Calculated properties

When a carbon interstitial defect in wurtzite ZnO (charge +1, 1 unpaired electron) is calculated with PBEsol (remark: from a small supercell, whose images affect the defect strongly; rough, as an atom is too loosely held to be harmonic), the stretching force constant between C and O (the nearest O) is 66.6 eV/Å² and the stretching force constant between C and Zn (the 2 nearest Zn) is 5.0 eV/Å².